periodically repeated stack of (001)-oriented TiO2 and HfO2 layers on a common anatase lattice, 5 and 1 cation planes in turn, stress-free, space group C2221, the ideal anatase cell's axes a ≤ b, single domain at 0 K and fixed strain by DFT (LDA) (remark: the same calculation in r2SCAN+rVV10 missed its lab check; functionals disagree on whether it's polar) → minimum eigenvalue of the total (electronic + ionic) dielectric tensor 21.6, middle eigenvalue of ε_static 85.0, maximum principal static relative permittivity 86.0